DFT results

| Formula | System | Method | r_min(Nb-Nb) within the cluster [Å] | Shortest adsorbate–Te(surface) distance [Å] | Total Bader charge of the cluster [e] | net Hirshfeld spin moment of the cluster [μ_B] | Adhesion energy relative to the free cluster frozen in its supported geometry (positive = bound) [eV] |
|---|---|---|---|---|---|---|---|
| adsorbed niobium cluster of 6 atoms on single-layer MoTe2 | energetically best mounded or standing shape | r²SCAN+rVV10 | 2.58 | 2.72 | 1.45 | 1.5 | 6.30 |